First-principles data

Ba2ScTaO6 (P4/mmm, tetragonal), neutral Ba monovacancy (V_Ba), pure-element reservoirs, 30-atom supercell; MACE-MPA-0 (machine-learned potential); defect formation enthalpy ΔH_f: 7.37 eV
Ti3GeO8 (P2/m, monoclinic), neutral Ti monovacancy (V_Ti) (site 2 of 2), pure-element reservoirs, 48-atom supercell; rev-vdW-DF2 (remark: doubtful: it includes the strain energy of another functional's geometry); defect formation enthalpy ΔH_f: 14.54 eV
TiTaNbC3 (I4mm, tetragonal), neutral C monovacancy (V_C) (next to 1 Nb, 1 Ta and 4 Ti), pure-element reservoirs, 30-atom supercell; DFT (LDA); defect formation enthalpy ΔH_f: 0.64 eV
InAlPSb (Pmm2), neutral Sb-on-Al antisite, 32-atom cell, from the pure elements; DFT-PBE; defect formation enthalpy ΔH_f: 1.58 eV
alpha-Ga2O3 (R-3c, rhombohedral), neutral Li interstitial (Li_i), oxygen-rich, 40 atoms/cell; DFT-r2SCAN; defect formation enthalpy ΔH_f: 1.22 eV
ZrTi2N3 (I4/mmm, tetragonal), neutral Ti on the Zr site (Ti_Zr), pure-element reservoirs, 30-atom supercell; DFT-PBEsol (remark: doubtful: it includes the strain energy of another functional's geometry); defect formation enthalpy ΔH_f: 0.07 eV
ordered W0.5Mo0.5Se1.5Te0.5 (P3m1, trigonal), neutral Se on the Te site (Se_Te), pure-element reservoirs, 24-atom supercell; PET-OMat-S+D3(BJ) (machine-learned potential); defect formation enthalpy ΔH_f: -0.75 eV
LaAgSb2 (P4/nmm, tetragonal), neutral Ag monovacancy (V_Ag), pure-element reservoirs, 32-atom supercell; DFT-PBEsol; defect formation enthalpy ΔH_f: 0.94 eV
MgGa2GeN4 (I-4), neutral Mg vacancy, 40-atom cell, from the pure elements; r2SCAN+D3(BJ)-ATM; defect formation enthalpy ΔH_f: 6.94 eV
InGaAlAs3 (Pm, monoclinic), neutral Al on the Ga site (Al_Ga) (site 1 of 2), pure-element reservoirs, 24-atom supercell; PBE+D4 (remark: doubtful: it includes the strain energy of another functional's geometry); defect formation enthalpy ΔH_f: -0.26 eV
ordered PbBr0.5I1.5 (P3m1, trigonal), neutral Br on the Pb site (Br_Pb) (next to 3 Br and 3 I), pure-element reservoirs, 24-atom supercell; vdW-DF-cx (remark: doubtful: it includes the strain energy of another functional's geometry); defect formation enthalpy ΔH_f: 2.56 eV
Hf2TiS6 (P-3m1, trigonal), neutral Hf on the Ti site (Hf_Ti), pure-element reservoirs, 36-atom supercell; SevenNet-l3i5+D3(BJ) (machine-learned potential); defect formation enthalpy ΔH_f: -0.97 eV
Li2Si (R-3m, rhombohedral), neutral Si on the Li site (Si_Li) (13-fold site), silicon-rich, 24 atoms/cell; SevenNet-l3i5 (machine-learned potential); defect formation enthalpy ΔH_f: 0.12 eV
NbWSe3Te (P3m1, trigonal), neutral W on the Se site (W_Se) (site 1 of 3), pure-element reservoirs, 24-atom supercell; rVV10; defect formation enthalpy ΔH_f: 5.01 eV
NiCuAl2 (P4/mmm), neutral Ni-on-Al antisite, 32-atom cell, from the pure elements; PW91 (remark: doubtful: it includes the strain energy of another functional's geometry); defect formation enthalpy ΔH_f: 0.41 eV
GeSi5 (P-3m1, trigonal), neutral Ge on the Si site (Ge_Si) (site 1 of 5), germanium-rich, 48 atoms/cell; DFT (LDA) (remark: doubtful: it includes the strain energy of another functional's geometry); defect formation enthalpy ΔH_f: 0.01 eV
ordered W0.5Mo0.5Te2 (P-6m2, hexagonal), neutral Te on the W site (Te_W), pure-element reservoirs, 24-atom supercell; r2SCAN+rVV10 (remark: doubtful: it includes the strain energy of another functional's geometry); defect formation enthalpy ΔH_f: 2.79 eV
Nb3S4 (P63/m, hexagonal), neutral interstitial Nb (Nb_i), niobium-rich, 28 atoms/cell; DFT-PBE; defect formation enthalpy ΔH_f: 2.15 eV
TaNbC (P3m1, trigonal), neutral C monovacancy (V_C), pure-element reservoirs, 27-atom supercell; PET-OMat-S (machine-learned potential); defect formation enthalpy ΔH_f: 2.72 eV
CuO (P42/mmc, tetragonal), neutral interstitial O (O_i), oxygen-rich, 32 atoms/cell; DFT-PBEsol; defect formation enthalpy ΔH_f: 1.73 eV
HfSiC2 (R3m), neutral Hf vacancy, 28-atom cell, from the pure elements; DFT-PBE; defect formation enthalpy ΔH_f: 7.00 eV
KAlF4 (P4/mbm), neutral Al vacancy, 24-atom cell, from the pure elements; SevenNet-l3i5 (machine-learned potential); defect formation enthalpy ΔH_f: 15.95 eV
K3Cl2Br (P-3m1), neutral Br vacancy, 36-atom cell, from the pure elements; vdW-DF-cx (remark: doubtful: it includes the strain energy of another functional's geometry); defect formation enthalpy ΔH_f: 5.20 eV
Ta3Al5 (P4/mmm, tetragonal), neutral Ta monovacancy (V_Ta) (site 1 of 3), aluminum-rich, 32 atoms/cell; DFT-r2SCAN (remark: doubtful: it includes the strain energy of another functional's geometry); defect formation enthalpy ΔH_f: 1.62 eV
NbWS4 (P-6m2), neutral W interstitial, 24-atom cell, from the pure elements; optB88-vdW (remark: doubtful: it includes the strain energy of another functional's geometry); defect formation enthalpy ΔH_f: 2.27 eV
Al2AsSb (R3m), neutral Sb-on-As antisite, 28-atom cell, from the pure elements; DFT-PBE; defect formation enthalpy ΔH_f: 0.52 eV
Hf2ZrS3Se3, neutral Zr on the Hf site (Zr_Hf) (next to 5 S and 1 Se) in a sheet, pure-element reservoirs, 27-atom supercell; PET-OMat-S (machine-learned potential); defect formation enthalpy ΔH_f: 0.06 eV
ordered Ge0.5Sn0.25Si0.25O2 (P1, triclinic), neutral Si on the Ge site (Si_Ge) (site 1 of 2), pure-element reservoirs, 36-atom supercell; DFT-PBEsol (remark: doubtful); defect formation enthalpy ΔH_f: -3.52 eV
Sn4Ge2Se3Te3 (P3m1), neutral Sn vacancy (site 2 of 4), 36-atom cell, from the pure elements; PET-OMAD-S (machine-learned potential); defect formation enthalpy ΔH_f: 0.57 eV
ordered Na0.5Li0.5NbO3 (R3, rhombohedral), neutral interstitial Li (Li_i), pure-element reservoirs, 40-atom supercell; MACE-MPA-0 (machine-learned potential); defect formation enthalpy ΔH_f: -1.16 eV
TaMoS4 (P-6m2), neutral S-on-Mo antisite, 24-atom cell, from the pure elements; DFT-PBEsol (remark: doubtful: it includes the strain energy of another functional's geometry); defect formation enthalpy ΔH_f: 5.43 eV
B1 ZnO, neutral H interstitial (H_i), zinc-rich, 32 atoms/cell; PET-OMat-S+D3(BJ) (machine-learned potential); defect formation enthalpy ΔH_f: 1.67 eV